DFT results

[r2SCAN meta-GGA] amorphous Ga-Zn oxide (Ga:Zn = 1:1), Ga atom (bonded to 5 O; 3.49 Å from the defect) at interstitial H (charge -1; as H on metal; nearest metals Ga at 1.6 Å, Zn at 2.1 Å, Ga at 2.9 Å, Zn at 3.0 Å and Zn at 3.3 Å) (remark: not checked against measurements; a learned potential made the glass; usually not the lowest form at this charge; without the cell's charged background, about 0.2 eV higher per unit of positive charge; with the core hole its sign may differ): Ga 1s BE shift (initial state only) vs. mean Ga BE of the defect-free film = 0.15 eV, ΔEB(Ga 1s, initial state) with respect to the same site in the defect-free cell = -0.05 eV
[r2SCAN meta-GGA] amorphous In-Ga-Zn-O (In:Ga:Zn = 1:4:1), Ga atom (bonded to 4 O; 3.96 Å from the defect) at interstitial H (charge -1; as a hydroxyl; nearest metals Ga at 2.4 Å, In at 2.7 Å, Ga at 3.0 Å, Ga at 3.3 Å and Ga at 3.4 Å) (remark: not checked against measurements; a learned potential made the glass; metals trap two of the electrons, and in HSE06 such forms are almost never as stable as charge +1; includes a lasting rearrangement of the glass; without the cell's charged background, about 0.2 eV higher per unit of positive charge; with the core hole its sign may differ): Ga 1s BE shift (initial state only) vs. mean Ga BE of the defect-free film = -0.23 eV, ΔEB(Ga 1s, initial state) with respect to the same site in the defect-free cell = 0.00 eV
[r2SCAN meta-GGA] Ga2O3 (amorphous), Ga atom (bonded to 5 O; 3.21 Å from the defect) at an O vacancy holding one H (charge +1; as H on metal; the missing O was bonded to 3 Ga; nearest metals Ga at 1.8 Å, Ga at 2.1 Å, Ga at 2.4 Å, Ga at 3.2 Å and Ga at 3.5 Å) (remark: not checked against measurements; a learned potential made the glass; without the cell's charged background, about 0.2 eV higher per unit of positive charge; with the core hole its sign may differ): Ga 1s BE shift (initial state only) vs. mean Ga BE of the defect-free film = 0.16 eV, ΔEB(Ga 1s, initial state) with respect to the same site in the defect-free cell = 0.09 eV
[r2SCAN meta-GGA] amorphous In-Ga-Zn-O (In:Ga:Zn = 2:3:1), Ga atom (bonded to 4 O; to 5 O without the defect; 3.83 Å from the defect) at an O vacancy (charge +2; the missing O was bonded to 1 In, 1 Ga and 1 Zn; nearest metals Zn at 1.7 Å, Ga at 1.9 Å, In at 2.3 Å, Ga at 3.5 Å and Ga at 3.8 Å) (remark: not checked against measurements; a learned potential made the glass; without the cell's charged background, about 0.2 eV higher per unit of positive charge; with the core hole its sign may differ): Ga 1s BE shift (initial state only) vs. mean Ga BE of the defect-free film = 0.44 eV, ΔEB(Ga 1s, initial state) with respect to the same site in the defect-free cell = 0.55 eV
[r2SCAN meta-GGA] amorphous indium-gallium oxide (2:1 In:Ga), Ga atom (with a share of the trapped electrons; neighbours O at 1.82, 1.86, 1.92 and 1.94 Å; nearest metal In at 3.01 Å; 1.99 Å from the defect) at an O vacancy (charge 0; the missing O was bonded to 1 In and 2 Ga; nearest metals Ga at 1.7 Å, Ga at 2.0 Å, In at 2.4 Å, In at 2.9 Å and Ga at 3.7 Å) (remark: not checked against measurements; a learned potential made the glass; it may ionize in a larger cell; with the core hole its sign may differ): Ga 1s BE shift (initial state only) vs. mean Ga BE of the defect-free film = 0.40 eV, ΔEB(Ga 1s, initial state) with respect to the same site in the defect-free cell = 0.42 eV
[r2SCAN meta-GGA] amorphous Ga-Zn oxide (Ga:Zn = 5:1), Ga atom (bonded to 4 O; 3.05 Å from the defect) at interstitial H (charge -1; as H on metal; nearest metals Ga at 1.6 Å, Zn at 2.0 Å, Ga at 3.1 Å, Zn at 3.1 Å and Zn at 3.2 Å) (remark: not checked against measurements; a learned potential made the glass; usually not the lowest form at this charge; includes a lasting rearrangement of the glass; without the cell's charged background, about 0.2 eV higher per unit of positive charge; with the core hole its sign may differ): Ga 1s BE shift (initial state only) vs. mean Ga BE of the defect-free film = -0.42 eV, ΔEB(Ga 1s, initial state) with respect to the same site in the defect-free cell = -0.31 eV
[r2SCAN meta-GGA] amorphous In-Ga-Zn-O (In:Ga:Zn = 1:1:2), Ga atom (bonded to 4 O; 3.67 Å from the defect) at interstitial H (charge -1; as H on metal; nearest metals Zn at 1.8 Å, Zn at 1.8 Å, Zn at 2.5 Å, Zn at 2.7 Å and In at 3.0 Å) (remark: not checked against measurements; a learned potential made the glass; usually not the lowest form at this charge; without the cell's charged background, about 0.2 eV higher per unit of positive charge; with the core hole its sign may differ): Ga 1s BE shift (initial state only) vs. mean Ga BE of the defect-free film = -0.09 eV, ΔEB(Ga 1s, initial state) with respect to the same site in the defect-free cell = -0.02 eV
[r2SCAN meta-GGA] amorphous In-Ga-Zn-O (In:Ga:Zn = 1:1:4), Ga atom (bonded to 4 O; 3.97 Å from the defect) (the higher in shift of 2 such) at an O vacancy with one H 4.2 Å away (charge -1; as H on metal; the missing O was bonded to 4 Zn; the metals nearest to the vacant site are Zn at 1.5 Å, Zn at 1.7 Å, In at 2.1 Å, Zn at 2.7 Å and Zn at 3.3 Å) (remark: not checked against measurements; a learned potential made the glass; it may ionize in a larger cell; metals trap two of the electrons, and in HSE06 such forms are almost never as stable as charge +1; without the cell's charged background, about 0.2 eV higher per unit of positive charge; with the core hole its sign may differ): Ga 1s BE shift (initial state only) vs. mean Ga BE of the defect-free film = -0.02 eV, ΔEB(Ga 1s, initial state) with respect to the same site in the defect-free cell = -0.20 eV
[r2SCAN meta-GGA] amorphous In-Ga-Zn-O (In:Ga:Zn = 1:3:6), Ga atom (neighbours O at 1.83, 1.85 and 1.85 Å; H at 1.58 Å; nearest metal Zn at 2.95 Å; 1.58 Å from the defect) at interstitial H (charge -1; as H on metal; nearest metals Ga at 1.6 Å, Ga at 2.0 Å, Ga at 2.9 Å, In at 3.0 Å and Zn at 3.3 Å) (remark: not checked against measurements; a learned potential made the glass; usually not the lowest form at this charge; without the cell's charged background, about 0.2 eV higher per unit of positive charge; with the core hole its sign may differ): Ga 1s BE shift (initial state only) vs. mean Ga BE of the defect-free film = -0.24 eV, ΔEB(Ga 1s, initial state) with respect to the same site in the defect-free cell = 0.03 eV
[r2SCAN meta-GGA] amorphous gallium-zinc oxide (2:1 Ga:Zn), Ga atom (bonded to 4 O; 3.55 Å from the defect) at an O vacancy (charge +2; the missing O was bonded to 2 Ga and 1 Zn; nearest metals Ga at 1.9 Å, Ga at 2.2 Å, Zn at 2.5 Å, Ga at 3.4 Å and Ga at 3.5 Å) (remark: not checked against measurements; a learned potential made the glass; without the cell's charged background, about 0.2 eV higher per unit of positive charge; with the core hole its sign may differ): Ga 1s BE shift (initial state only) vs. mean Ga BE of the defect-free film = -0.08 eV, ΔEB(Ga 1s, initial state) with respect to the same site in the defect-free cell = -0.03 eV
[r2SCAN meta-GGA] amorphous In-Ga-Zn-O (In:Ga:Zn = 3:2:1), Ga atom (bonded to 4 O; 3.07 Å from the defect) at an O vacancy holding one H (charge -1; as H on metal; the missing O was bonded to 2 In, 1 Ga and 1 Zn; nearest metals Ga at 2.1 Å, In at 2.1 Å, Zn at 2.5 Å, In at 2.5 Å and In at 3.6 Å) (remark: not checked against measurements; a learned potential made the glass; metals trap two of the electrons, and in HSE06 such forms are almost never as stable as charge +1; includes a lasting rearrangement of the glass; without the cell's charged background, about 0.2 eV higher per unit of positive charge; with the core hole its sign may differ): Ga 1s BE shift (initial state only) vs. mean Ga BE of the defect-free film = -0.30 eV, ΔEB(Ga 1s, initial state) with respect to the same site in the defect-free cell = -0.20 eV
[r2SCAN meta-GGA] amorphous In-Ga-Zn-O (In:Ga:Zn = 5:1:6), Ga atom (bonded to 4 O; 3.91 Å from the defect) at an O vacancy (charge 0; the missing O was bonded to 2 In and 2 Zn; nearest metals In at 1.8 Å, In at 1.9 Å, Zn at 2.0 Å, Zn at 2.6 Å and Ga at 3.7 Å) (remark: not checked against measurements; a learned potential made the glass; with the core hole its sign may differ): Ga 1s BE shift (initial state only) vs. mean Ga BE of the defect-free film = 0.14 eV, ΔEB(Ga 1s, initial state) with respect to the same site in the defect-free cell = 0.17 eV
[r2SCAN meta-GGA] amorphous Ga-Zn oxide (Ga:Zn = 1:5), Ga atom (bonded to 4 O; 2.98 Å from the defect) (the higher in shift of 2 such) at interstitial H (charge -1; as H on metal; nearest metals Zn at 1.6 Å, Zn at 1.7 Å, Zn at 2.7 Å, Zn at 2.9 Å and Zn at 3.0 Å) (remark: not checked against measurements; a learned potential made the glass; usually not the lowest form at this charge; includes a lasting rearrangement of the glass; without the cell's charged background, about 0.2 eV higher per unit of positive charge; with the core hole its sign may differ): Ga 1s BE shift (initial state only) vs. mean Ga BE of the defect-free film = 0.28 eV, ΔEB(Ga 1s, initial state) with respect to the same site in the defect-free cell = 0.09 eV
[r2SCAN meta-GGA] amorphous indium-gallium oxide (3:1 In:Ga), Ga atom (bonded to 4 O; 2.83 Å from the defect) at an O vacancy holding one H (charge +1; as H on metal; the missing O was bonded to 3 In; nearest metals In at 2.2 Å, In at 2.5 Å, In at 2.6 Å, In at 2.8 Å and Ga at 3.0 Å) (remark: not checked against measurements; a learned potential made the glass; without the cell's charged background, about 0.2 eV higher per unit of positive charge; with the core hole its sign may differ): Ga 1s BE shift (initial state only) vs. mean Ga BE of the defect-free film = 0.04 eV, ΔEB(Ga 1s, initial state) with respect to the same site in the defect-free cell = -0.01 eV
[r2SCAN meta-GGA] amorphous indium-gallium oxide (1:5 In:Ga), Ga atom (bonded to 5 O; 2.50 Å from the defect) at interstitial H (charge -1; as a hydroxyl; nearest metals Ga at 2.5 Å, Ga at 2.5 Å, Ga at 2.6 Å, Ga at 2.6 Å and Ga at 3.0 Å) (remark: not checked against measurements; a learned potential made the glass; metals trap two of the electrons, and in HSE06 such forms are almost never as stable as charge +1; without the cell's charged background, about 0.2 eV higher per unit of positive charge; with the core hole its sign may differ): Ga 1s BE shift (initial state only) vs. mean Ga BE of the defect-free film = -0.23 eV, ΔEB(Ga 1s, initial state) with respect to the same site in the defect-free cell = -0.09 eV
[r2SCAN meta-GGA] low-density amorphous InGaZnO4 (5.24 g/cm³), Ga atom (with a share of the trapped electrons; neighbours O at 1.86, 1.93 and 1.93 Å; nearest metal Ga at 2.55 Å; 1.32 Å from the defect) at an O vacancy (charge 0; the missing O was bonded to 2 Ga and 1 Zn; nearest metals Ga at 1.3 Å, Ga at 1.5 Å, Zn at 3.1 Å, Ga at 3.9 Å and In at 3.9 Å) (remark: not checked against measurements; a learned potential made the glass; with the core hole its sign may differ): Ga 1s BE shift (initial state only) vs. mean Ga BE of the defect-free film = 0.00 eV, ΔEB(Ga 1s, initial state) with respect to the same site in the defect-free cell = 0.14 eV